{"formula": "LiSrCuF6", "sg": "P312, no. 149", "case": "+2.25% uniaxial strain along [1-100]", "xc": "DFT (LDA)", "atomic volume [Å³ per atom]": 12}
{"formula": "Cs2SrRuO6", "sg": "Fm-3m, no. 225", "xc": "DFT (LDA)", "atomic volume [Å³ per atom]": 16}
{"formula": "GaAl3N3As", "sg": "P3m1, no. 156", "case": "-2.4% biaxial strain in the (0001) plane, other dimensions held", "xc": "DFT (PBEsol)", "remark": "without LO-TO splitting", "maximum zone-center phonon frequency (no LO-TO splitting) [1/cm]": 733}
{"formula": "La3LuN2Se2F2", "sg": "Cm, no. 8", "xc": "DFT (PBEsol)", "hole eff. mass (directional harmonic avg.) [mₑ]": 2.051, "VRH shear modulus G [GPa]": 30.06, "polycrystalline Young's modulus (Hill) [GPa]": 77.80, "maximum phonon frequency at Γ (simulation cell) [1/cm]": 528.4, "mixing enthalpy with respect to C2/m La2NSeF and C2/m Lu2NSeF [meV atom⁻¹]": 46.24, "ν_VRH": 0.294}
{"formula": "YScNi4Ga2", "sg": "P-6m2", "xc": "PBEsol+DMFT", "largest lasting magnetic moment of any d shell in the paramagnetic regime [Bohr magnetons]": 0.047, "maximum short-time (τ = 0) d-shell moment [Bohr magnetons]": 0.990, "quasiparticle mass renormalization": 1.153}
{"formula": "Ta2CoAl3", "sg": "R-3m, no. 166", "case": "+1% uniaxial strain along [11-20]", "xc": "EAM (force field)", "remark": "doubtful: it relaxed to a cell whose proportions differ from the given one's by over 8%", "energy difference ΔE with respect to the unstrained lattice [meV atom⁻¹]": 0.466, "uniaxial tensile stress (negative in compression) [GPa]": 0.930}
{"formula": "calcium titanium trioxide (CaTiO3)", "sg": "R-3, no. 148", "xc": "hybrid DFT (HSE06)", "computed band gap Eg [eV]": 5.5, "measured": "CaTiO3 (Pnma): band gap 3.6 eV (approximate)"}
{"formula": "In2Ga3AlP6", "sg": "P3m1, no. 156", "xc": "PBEsol+D3(BJ)", "computed minimum direct band gap [eV]": 0.804}